Calculated properties

Q: What does DFT-HSE06 give for Sc3Ir2NiSn3 (P-62m) (remark: doubtful)?
A: The density of states within about 0.4 eV of the Fermi energy is 0.175 states/eV per atom.

Q: What does DFT-r2SCAN give for Cu3S2Cl2 (I213)?
A: The density of states within about 0.4 eV of the Fermi energy is 0.816 states/eV per atom.

Task: estimate the DFT-PBEsol result for Ta4CrMn (Amm2).
Answer: density of states within about 0.4 eV of the Fermi energy 0.888 states/eV per atom and Cr5Mn–Ta5Mn mixing energy (Cmmm endmembers as reference) -15.53 meV atom⁻¹

Q: What does DFT-HSE06 give for Nb on the Sc site (Nb_Sc) (site 2 of 2) in Sc8GeAs5 (I-4) (1 in 16)?
A: The density of states within about 0.4 eV of the Fermi energy is 0.627 states/eV per atom.

Task: estimate the DFT-PBEsol result for La4AgPdNi6As8 (I-42m) (remark: doubtful: the average over energy may be far from the value at the Fermi level itself, and can even change the other way).
Answer: density of states within about 0.4 eV of the Fermi energy 0.451 states/eV per atom

Task: estimate the DFT-PBEsol result for MgLa2FeO6 (R-3).
Answer: density of states within about 0.4 eV of the Fermi energy 0.362 states/eV per atom, spin polarization near EF -99.87 % and largest local spin magnetic moment μ_spin 1.609 Bohr magnetons

Q: What does DFT-r2SCAN give for Ca2ZrSnP2N2 (P2/m)?
A: The density of states within about 0.4 eV of the Fermi energy is 0.179 states/eV per atom.

Q: What does DFT-r2SCAN give for NiCuS4 (C2/c)?
A: The density of states within about 0.4 eV of the Fermi energy is 0.491 states/eV per atom.